Computed values

Calculations on SrClBr [R-3m, no. 166] (+1% biaxial strain in the (11-20) plane) with LDA yield an energy relative to the unstrained cell of 0.801 meV/atom and a mean in-plane stress, positive in tension of 0.493 GPa.

Calculations on MgIr2Ga [P4/mmm, no. 123] with r2SCAN yield a bulk modulus of 208 GPa.

With HSE06, we obtain for Hf4Au4InGa3 [P-43m, no. 215] (at 3 GPa) a calculated smallest direct gap of 0.769 eV.

With r2SCAN+D4, we obtain for CdZn6Se7 [R3m, no. 160] a calculated smallest direct gap of 1.434 eV.